Simulation summary

With DFT-PBEsol, we obtain for BaYS2F (space group P4/mmm) an elastic Debye temperature θ_D of 339.8 K.

Calculations on Ta2CoAl3 intermetallic (space group R-3m) (uniaxial ε_[11-20] = +1%, ε_⊥ = 0) with DFT-r2SCAN yield a lowest optical phonon frequency at Γ (imaginary shown as negative) of 108.7 cm⁻¹.

Calculations on Pt4Ag (space group C2/m) with EAM (force field) yield a highest Gamma-point phonon wavenumber of the calculated cell of 217.3 cm⁻¹.

Calculations on the nickel tin oxide NiSnO3 (space group R-3) (-1.5% uniaxial strain parallel to [11-20]) with DFT-PBEsol yield a lowest optical phonon frequency at Γ (imaginary shown as negative) of 139.2 cm⁻¹.

Calculations on MoInZn2 intermetallic (space group P4/mmm) with DFT-r2SCAN yield a density of states within about 0.2 eV of the Fermi energy of 0.562 states/eV per atom, a free-carrier plasma energy averaged over all directions of 6.612 eV, a free-carrier plasma energy in the ab plane of 7.186 eV, a Drude plasma energy ħω_p along the c axis of 5.279 eV, an orientationally averaged ρλ figure of merit of 8.796 10⁻¹⁶ Ω m² and a basal-plane resistivity scaling figure of merit (ρ_0λ) of 7.745 10⁻¹⁶ Ω m².

Calculations on LaMg6Al2 intermetallic (space group P4/mmm) with DFT-PBEsol (remark: without LO-TO splitting) yield a maximum zone-center phonon frequency (no LO-TO splitting) of 368 cm⁻¹.

With DFT-PBEsol, we obtain for Sc2RhZn intermetallic (space group Fm-3m) a density of states within about 0.2 eV of the Fermi energy of 0.606 states/eV per atom, a Fermi velocity averaged over the Fermi surface of 5.271 10⁵ m/s, a shear modulus (VRH average) of 39.75 GPa, an aggregate Young's modulus Y (VRH) of 107.0 GPa, an elastic stiffness coefficient c11 of 157.2 GPa and an elastic stiffness coefficient c12 of 94.50 GPa.

Experimentally, unstrained BeO (bromellite (wurtzite type), P63mc) has a refractive index of 1.719 (at 589 nm). Experimentally, unstrained BeO (wurtzite, P63mc) has an exciton binding energy of 175 meV. Calculations on wurtzite BeO (space group P63mc) (+2% biaxial strain in the (10-10) plane) with HSE06+BSE yield a lowest direct exciton binding energy of 0.637 eV, an E_X (lowest bright state) of 8.519 eV and a BSE refractive index at 589 nm of 1.796.

With DFT-PBEsol, we obtain for Y2C electride (space group R-3m) a B_0 of 62 GPa.

Calculations on the lead tin mercury sulfide Pb2Sn3HgS6 (space group Cm) with SevenNet-l3i5 (machine-learned potential) yield an atomic volume of 25.9 Å³ per atom.

With vdW-DF-cx, we obtain for SrAgZnGa2 intermetallic (space group I-4m2) an atomic volume of 20.6 Å³ per atom.

With PET-OMat-S (machine-learned potential), we obtain for the dysprosium iridium silicide DyIrSi3 (space group I4mm) (+1% uniaxial strain parallel to [100]) a strain energy of 0.552 meV atom⁻¹ and an applied uniaxial stress (σ > 0 for tension) of 1.085 GPa.

Calculations on the potassium tantalum fluoride KTaF6 (space group R-3m) (constrained to the TlTaF6 lattice) with CAM-B3LYP+SOC yield a computed energy gap of 11.74 eV.

Calculations on half-Heusler NbIrSn with PET-OMAD-S (machine-learned potential) yield a lowest optical phonon frequency at Γ (imaginary shown as negative) of 190.1 cm⁻¹, a mean phonon thermal conductivity κ_ph at a temperature of 300 K of 16.42 W/m·K and an isotopically pure lattice thermal conductivity κ_pure at 300 K, averaged over x, y and z of 16.73 W/m·K.

Calculations on Li3MoO3F3 (space group R3) (+2% (0001) biaxial strain, out-of-plane dimension fixed) with DFT-HSE06 yield a computed E_g (direct) of 5.712 eV.

Calculations on GaAl2P3 (space group Imm2) with DFT-PBEsol yield a computed E_g (direct) of 1.780 eV.

Calculations on CdSbO2Cl (space group P21/m) with DFT-PBEsol yield a static k value of 15.8.

With AM05, we obtain for MgZnAl intermetallic (space group Imma) an atomic volume of 17.3 Å³ per atom.

Calculations on MgAuCuGa intermetallic (space group F-43m) with DFT-r2SCAN yield a computed energy gap of 0.00 eV.

With DFT (LDA), we obtain for the lanthanum indium bismuth telluride LaIn2BiTe4 (space group P2/m) (under biaxial strain of +3.6% in the (001) plane) (remark: without LO-TO splitting) a maximum zone-center phonon frequency (no LO-TO splitting) of 130 cm⁻¹.

With DFT-HSE06, we obtain for Al5InAs6 (space group P-31m) (-3% uniaxial strain along [1-100], other dimensions held) a density of states within about 0.4 eV of the Fermi energy of 0.224 states/eV per atom, a strain energy of 8.023 meV atom⁻¹ and an applied uniaxial stress (σ > 0 for tension) of -4.628 GPa.

With vdW-DF2, we obtain for the palladium indium phosphide Pd5InP (space group P4/mmm) (constrained to the Ni5InP lattice) a density of states within about 0.2 eV of the Fermi energy of 0.128 states/eV per atom.

Calculations on Pb4Se2TeS (space group Cm) with DFT-r2SCAN (remark: doubtful) yield a reciprocal of the direction-averaged inverse hole effective mass of 0.152 m_0.

With DFT-r2SCAN, we obtain for Ta2GeC (space group R3m) a crystal density of 13.16 g/cm3, a mean nearest-neighbour distance of 2.322 Å, a lattice constant a of 3.227 Å, a lattice parameter c of 18.74 Å and a ⟨d_NN⟩ (Ge site, 12-fold coordination) of 2.954 Å.

With DFT-HSE06, we obtain for Fe6IrRh2Au3 intermetallic (space group C2/m) a density of states within about 0.4 eV of the Fermi energy of 0.271 states/eV per atom, a spin polarization near the Fermi level of -41.23 %, a largest on-site spin moment of 3.579 μ_B and a ΔH_mix relative to Fe2RhAu (P4/mmm) and Fe2IrAu (P4/mmm) of -39.47 meV atom⁻¹.

With mBEEF, we obtain for Hf2Ta2Al3 intermetallic (space group P6/mmm) a heat of formation of -0.22 eV atom⁻¹.

With DFT-HSE06, we obtain for the cesium gold magnesium telluride CsAuMgTe2 (space group Cmme) (under biaxial strain of +1.5% in the (010) plane) a lowest optical phonon frequency at Γ (imaginary shown as negative) of 18.49 cm⁻¹.

Calculations on RbCdClBr2 (space group P2_1/m) (under biaxial strain of -1.5% in the (001) plane) with DFT (LDA) yield a computed E_g (direct) of 2.816 eV.

Calculations on MgScAuPt intermetallic (space group P4mm) with DFT-HSE06 yield a density of states within about 0.2 eV of the Fermi energy of 0.352 states/eV per atom and a Fermi velocity averaged over the Fermi surface of 8.264 10⁵ m/s.

Calculations on Ni2CuAl3 intermetallic (space group Cmmm) (pressure: 5 GPa) with DFT-HSE06 (remark: without LO-TO splitting) yield a maximum zone-center phonon frequency (no LO-TO splitting) of 356 cm⁻¹.

With PET-OMAD-S (machine-learned potential), we obtain for SnHfSi2O8 (space group P2/m) (remark: without LO-TO splitting) a maximum zone-center phonon frequency (no LO-TO splitting) of 894 cm⁻¹.

Calculations on ordered Mg0.25Zn0.75O (space group P-43m) (pressure: 2 GPa) with DFT-PBEsol (remark: without LO-TO splitting) yield a maximum zone-center phonon frequency (no LO-TO splitting) of 542 cm⁻¹.